{"compound": "one Pb atom on suspended single-layer 1H-WS₂ with one O substituting for S on the upper side", "system": "at the site where it settles coming from above, 81 atoms per repeat unit of the sheet", "method": "HSE06+rVV10 on r²SCAN+rVV10 geometries", "HOMO energy relative to the vacuum level on the atom's side [eV]": -4.28, "lowest unoccupied eigenvalue aligned to the electrostatic vacuum potential on the atom's side [eV]": -3.77}
{"compound": "Cu2O", "space_group": "Pn-3m", "system": "Cl on O's site next to N on O's site, charge 0", "method": "DFT (r2SCAN)", "remark": "such values missed their lab check, which had only other elements", "initial-state Cu 2p BE shift vs. the perfect crystal (avg. of 2 atoms, 3.6 Å from defect center) [eV]": 0.26, "Cu 2p binding energy shift from the defect-free crystal in the initial-state approximation, for one atom 3.9 Å from the defect centre (lower value of 2 site types at this distance) [eV]": -0.06, "initial-state chemical shift of the copper 2p binding energy, referenced to the perfect lattice, for the atom with the higher value of 2 distinct kinds lying 3.9 Å from the centre of the defect [eV]": 0.03, "initial-state Cu 2p BE shift vs. the perfect crystal (avg. of 2 atoms, 4.2 Å from defect center) [eV]": -0.06, "initial-state chemical shift of the copper 2p binding energy for one atom 4.5 Å from the centre of the defect, referenced to the perfect lattice [eV]": -0.17, "initial-state chemical shift of the copper 2p binding energy for one atom 5.1 Å from the centre of the defect, referenced to the perfect lattice [eV]": 0.16}
{"compound": "Co(tmeda)Cl2 adsorbed on Co/Si-terminated CoSi(100) precovered with 20.5 Co per nm²", "system": "1.56 nm² cell, tmeda: tetramethylethylenediamine", "method": "rev-vdW-DF2", "remark": "this method missed its lab check on clean surfaces; an adsorbed state may be short-lived; it may split as it lands; the clean surface was searched harder than the layer; it binds differently on the clean surface", "adsorption energy relative to that on the clean surface (positive = destabilized) [eV]": 0.48}
{"compound": "dissociation of adsorbed SiHCl₃ into SiCl₃* and H* on Ni-terminated δ-Ni₂Si(100) (lattice parameters b < a < c) bearing 13.4 Si atoms per nm²", "system": "surface cell area 1.05 nm²", "method": "optB88-vdW//rev-vdW-DF2", "remark": "not checked against measurements; the surface itself rearranges", "reaction energy for separately adsorbed reactants and products [eV]": -1.18}
{"compound": "short-circuited LaNiO₃/PbZr₀.₅Ti₀.₅O₃/LaNiO₃ (001) capacitor with a tetragonal P4mm film and LaO-terminated electrodes", "system": "17 cation layers thick, (Zr,Ti)O₂-terminated, ordered alloy, cubic perovskite LaNiO₃ electrodes strained to the film, abrupt single-domain model", "method": "PBEsol with a finer k-mesh on r²SCAN+rVV10 geometries", "remark": "the same calculation in r2SCAN+rVV10 missed its lab check; the electrode is strained by up to 5.1%; sensitive to spin; carriers spilled into the film in r2SCAN+rVV10, so barriers and fields reflect a pinned band edge, not the interface; includes any change in the interface's bonding", "switching-induced shift of the electron injection barrier (P away from minus toward the electrode) [eV]": 1.64}
{"compound": "RhAl", "space_group": "Pm-3m", "system": "Pt migration by the vacancy mechanism, on Al's site, paired with a vacancy of Al, rich limits set by the pure elements or spontaneous vacancies, ignoring other compounds", "method": "optB86b-vdW on r²SCAN geometries", "remark": "the same calculation in r2SCAN missed its lab check; an upper bound; diffusion in real samples may be far faster", "E_a for diffusion, equilibrium c_v, Rh-rich [eV]": 2.48, "E_a for diffusion, equilibrium c_v, Al-rich [eV]": 4.21}
{"compound": "amorphous 1:2:1 indium-gallium-zinc oxide", "system": "O atom (of a hydroxyl; neighbours In at 2.15 Å (which has 6 O), In at 2.36 Å (6 O), In at 2.47 Å (6 O); H at 0.972 Å; 0.97 Å from the defect) at interstitial H (charge -1; as a hydroxyl; nearest metals In at 2.7 Å, In at 2.9 Å, Ga at 3.1 Å, Ga at 3.2 Å and In at 3.2 Å)", "method": "LAK on r²SCAN geometries", "remark": "such values missed their lab check; a learned potential made the glass; metals trap two of the electrons, and in HSE06 such forms are almost never as stable as charge +1; includes a lasting rearrangement of the glass", "nuclear quadrupole coupling constant C_Q of ¹⁷O [MHz]": -6.24, "EFG tensor asymmetry": 0.28}
{"compound": "an N dangling bond (backed by two Ga and one Al) with added F near the interface of SiO2 on the polar faces of Al0.25Ga0.75N", "system": "1.1 Å into the Al0.25Ga0.75N from interface 2, the N face, (000-1), of Al0.25Ga0.75N against SiO2", "method": "HISS", "remark": "one site in one model; the site was built around H, so may be tight; a lower structure may be missing; the passivant doesn't stay bonded at the defect; the defect moves or rebonds away from this site; not checked against measurements", "binding energy of F relative to a free F atom (positive if bound), charge state -1 before and after binding [eV]": 1.82, "energy gain on capture of a neutral F atom from vacuum (Fermi level at the Al₀.₂₅Ga₀.₇₅N conduction-band minimum, positive if exothermic) [eV]": 3.63}
{"compound": "otherwise clean GaN(10-10)", "system": "reaction H2O(g) + CH3* → OH* + CH4(g) (exchange with a surface group; the molecule's H atom bonds to the surface group's C atom, and the rest of the molecule stays on the surface) at a surface Ga atom, a neighbouring N bears H, 1.32 nm² cell", "method": "r²SCAN+rVV10", "ΔE_ZPE of the overall reaction, from separated reactants to separated products [eV]": 0.03}
{"compound": "C", "space_group": "Fd3̄m, #227", "system": "Tc_C center, total magnetization (μB): 2 for q = +1, 1 for q = 0", "method": "HISS", "remark": "this method missed its lab check", "(0/1+) thermodynamic transition level above the valence band edge [eV]": 1.55, "(0/1+) thermodynamic transition level below the conduction band edge [eV]": 4.46}
{"compound": "addition of one C₂H₄NO₂⁻ ligand to [Pt(C₂H₄NO₂)(H₂O)₂]⁺ in water to form neutral [Pt(C₂H₄NO₂)₂] with loss of 2 H₂O", "system": "ligand, in any protonation state: glycinate", "method": "PBE0-D3(BJ)/SMD//B3LYP-D4 with no outer waters", "remark": "the same calculation in ωB97M-V/SMD missed its lab check; the method's mean absolute error on like measurements is 10.0 log units", "log₁₀ K_bind (25 °C)": 25.6}
{"compound": "polar orthorhombic Hf₀.₅Zr₀.₅O₂ with Ce substituting for 12.5% of the cations", "system": "in-plane cell vectors of the polar phase's (001) plane scaled by 0% biaxial strain, own orientation of lowest energy, one special quasi-random Hf₁₄Zr₁₄Ce₄O₆₄ cell", "method": "r²SCAN+rVV10", "average volume per cation [Å³]": 34.50, "(σ_xx + σ_yy)/2 with z along the plane normal, tensile positive [GPa]": 0.0}
{"compound": "α-quartz SiO₂(101̄0) with 7.6 vicinal silanols per nm²", "system": "etch step (*O)3Si(OH) + H2O(g) → (*O)2Si(OH)2 + *OH (H2O breaking the Si-O back bond), 1.31 nm² surface cell", "method": "rev-vdW-DF2//r²SCAN+rVV10", "remark": "r2SCAN+rVV10 missed its lab check on barriers", "forward barrier from the adsorbed state [eV]": 1.98, "E(TS) − E(separated reactants) [eV]": 1.37, "backward activation energy E_a,b [eV]": 1.24}
{"compound": "amorphous 2:3:1 indium-gallium-zinc oxide", "system": "12 Zn atoms, melt-quench model no. 5, without defects", "method": "HSE06 on r²SCAN geometries", "remark": "such values missed their lab check; a learned potential made the glass", "mean absolute ⁶⁷Zn quadrupolar coupling constant C_Q over all sites [MHz]": 21.6, "average absolute nuclear quadrupole coupling constant (C_Q) of ⁶⁷Zn for the 8 sites with 4-fold oxygen coordination [MHz]": 24.4, "average absolute nuclear quadrupole coupling constant (C_Q) of ⁶⁷Zn for the 4 sites with 5-fold oxygen coordination [MHz]": 16.0}
{"compound": "vanadium nitride (VN)", "space_group": "P6̄m2, #187", "system": "diffusion of interstitial Mo", "method": "optB86b-vdW on r²SCAN geometries", "remark": "not checked against measurements", "true interstitial energy above the ground-state configuration on a host lattice site [eV]": 1.68}
{"compound": "reaction RhCl(CO)₂* + O* → RhCl(CO)* + CO₂* on the Rh(100) surface", "method": "harmonic transition-state theory on RPBE//rev-vdW-DF2", "remark": "the saddle is only one stage's, and another may be higher; a lower path, on which other bonds change too, may exist; DFT didn't follow the whole path", "lg(k_f/s⁻¹) at 200 °C, site-normalised, unit coverages": -1.0, "lg(k_f/s⁻¹) at 300 °C, site-normalised, unit coverages": 1.4, "lg(k_f/s⁻¹) at 400 °C, site-normalised, unit coverages": 3.1, "base-10 logarithm of the per-site reverse rate constant in s⁻¹ at 300 °C and unit coverages": 5.9}
{"compound": "S/1H-WSe₂ (one S atom, free-standing monolayer, one top-side V_Se)", "method": "rev-vdW-DF2 on r²SCAN+rVV10 geometries", "remark": "r2SCAN+rVV10 missed the one such barrier measured; bonds of the sheet break open; partly strain, at r2SCAN+rVV10's lattice constant", "E(TS) − E(sheet) − E(free atom) for passage through the sheet [eV]": 0.34, "energy at the transition state for passing through, with respect to adsorption on the pristine sheet [eV]": 2.13}
{"compound": "regular C–C bond carrying 2 additional H atoms, near the interface of SiO₂ on the polar faces of SiC (4H), structural model 4", "system": "in the 4H-SiC, 1.1 Å away from interface 1 with SiO₂, Si face (0001)", "method": "hybrid DFT (HSE06)", "remark": "one site in one model; not checked against measurements", "energy required to remove 2 H as free atoms, with the charge staying at -1 [eV]": 4.38}
{"compound": "a-GaZnO (Ga:Zn = 1:1)", "system": "O atom (bonded to 1 Ga and 3 Zn; 3.92 Å from the defect) at an O vacancy (charge 0; the missing O was bonded to 1 Ga and 2 Zn; nearest metals Ga at 1.5 Å, Zn at 1.6 Å, Zn at 1.7 Å, Zn at 3.5 Å and Zn at 3.6 Å)", "method": "DFT (r2SCAN)", "remark": "such values missed their lab check; a learned potential made the glass", "nuclear quadrupole coupling constant C_Q of ¹⁷O [MHz]": -2.50, "EFG tensor asymmetry": 0.54}
{"compound": "*CH₃CH(CH₃)OH → *CH₃CH(CH₂)OH + *H on C₆H₆*-precovered Mo(110), 1.7 C₆H₆* nm⁻²", "system": "surface cell area 1.75 nm²", "method": "RPBE//rev-vdW-DF2", "remark": "any barrier to entering the layer is left out", "transition-state energy referenced to the vapor-phase reactant [eV]": 1.44}
{"compound": "GaP (F-43m) with Mg on 3.12% of the Ga sites (7.7×10²⁰ cm⁻³)", "system": "periodic array of neutral dopants, at the undoped r2SCAN lattice, no spin-orbit coupling", "method": "TASK on r²SCAN geometries", "remark": "not checked against measurements", "Fermi level position below the VBM in a rigid-band model of the undoped host with the same number of holes [eV]": 0.229, "N(E_F) of the undoped host with rigid bands at the same hole concentration [per eV per cm³]": 5.2e+21}
{"compound": "aqueous conversion of [Pb(C6H5O2)(H2O)2]⁺ (distorted seesaw, singlet, ligand bound by 1 phenolic O and 1 phenolic OH, protonated at coordinated phenolic O) to [Pb(C6H5O2)(H2O)3]⁺ (seesaw, singlet, ligand bound by 1 phenolic O, protonated at phenolic O)", "system": "balanced by liquid water; ligand, in any protonation state: catecholate", "method": "PBE0-D3(BJ)/SMD//B3LYP-D4 with no outer waters", "remark": "not checked against measurements", "standard free energy change ΔG° at 25 °C [kJ/mol]": 14.9}
{"compound": "ScAl intermetallic", "space_group": "Pm3̄m, #221", "system": "freestanding [110]-oriented nanowire, 0.78 nm in diameter,, wire stoichiometry Al₆Sc₆, 12 atoms in the 1D unit cell", "method": "RPBE on rescaled r²SCAN geometries", "density of states at the Fermi level [states/(eV atom)]": 0.659}
{"compound": "SiH2I2 adsorbed on Si-terminated NiSi2(111) precovered with 15.6 Ni per nm²", "system": "1.15 nm² cell", "method": "rev-vdW-DF2", "remark": "this method missed its lab check on clean surfaces; an adsorbed state may be short-lived; it may split as it lands; it binds differently on the clean surface", "adsorption energy relative to that on the clean surface (positive = destabilized) [eV]": -2.10}